Crystal  Space group  Method  Magnetization M [μB/atom]
ilmenite-type sodium niobate  -  PBEsol  0.0
PtNi$_2$Si$_6$  C2/c, No. 15  r2SCAN  0.0